1. La5InS4 (I4/m): r²SCAN+rVV10 E_form -2.03 eV atom⁻¹
2. Sr3Mn2ScO9 (#164): r²SCAN+U E_form -2.78 eV atom⁻¹
3. SrIr4Ga6 (#187): DFT-r2SCAN E_form -0.52 eV atom⁻¹
4. Hf4CO (P21/c): DFT-r2SCAN E_form -1.30 eV atom⁻¹
5. CsScSe2 (R-3m): r²SCAN+rVV10 E_form -1.86 eV atom⁻¹
6. Cs2UBr2F4 (#71): r²SCAN+U E_form -3.02 eV atom⁻¹
7. C12H10CuIN4 (P-1): r²SCAN+rVV10 E_form 0.00 eV atom⁻¹
8. PbTcF6 (#12): DFT-r2SCAN E_form -2.51 eV atom⁻¹
9. RbPuNbO6 (#5): DFT-r2SCAN E_form -2.67 eV atom⁻¹
10. RbAgPuS3 (#11): r²SCAN+rVV10 E_form -1.37 eV atom⁻¹
11. Y6PtSn2 (#189): DFT-r2SCAN E_form -0.81 eV atom⁻¹
12. MgCuAgIn (#216): DFT-r2SCAN E_form -0.10 eV atom⁻¹
13. ZnSb2H4F16 (P-1): r²SCAN+rVV10 E_form -2.24 eV atom⁻¹
14. CaAu4Sn (#216): DFT-r2SCAN E_form -0.40 eV atom⁻¹
15. SrLa5Mg4 (#123): DFT-r2SCAN E_form -0.07 eV atom⁻¹
16. Mg2Co (#70): DFT-r2SCAN E_form 0.09 eV atom⁻¹
17. Zr4PdCu3 (#25): DFT-r2SCAN E_form -0.26 eV atom⁻¹
18. BaInN (#12): r²SCAN+rVV10 E_form -0.63 eV atom⁻¹
19. Ni15IrGe4 (#123): DFT-r2SCAN E_form -0.17 eV atom⁻¹
20. Y2TiPt3Al4 (#115): DFT-r2SCAN E_form -1.00 eV atom⁻¹
21. Ba2AgO2Cl (#166): r²SCAN+rVV10 E_form -2.28 eV atom⁻¹
22. TlAgNpBr6 (P-31c): r²SCAN+U E_form -1.23 eV atom⁻¹
23. RbKGeI4 (#107): r²SCAN+rVV10 E_form -1.06 eV atom⁻¹
24. C9H11Cl3N6Pt (P21/m): r²SCAN+rVV10 E_form -0.10 eV atom⁻¹
25. MgZnPdF6 (#163): DFT-r2SCAN E_form -2.58 eV atom⁻¹
26. Ba5AgAu4 (#123): DFT-r2SCAN E_form -0.66 eV atom⁻¹
27. FrFePO4·6H2O (#44): r²SCAN+U E_form -1.44 eV atom⁻¹
28. Cu2CoCl5 (Cm): r²SCAN+U+rVV10 E_form -0.73 eV atom⁻¹
29. Sr2NiSi3 (#69): DFT-r2SCAN E_form -0.56 eV atom⁻¹
30. Co7Ni (#225): DFT-r2SCAN E_form 0.01 eV atom⁻¹
31. Y2NiAs (#38): DFT-r2SCAN E_form -1.00 eV atom⁻¹
32. TaNbSi2P2 (#99): DFT-r2SCAN E_form -0.69 eV atom⁻¹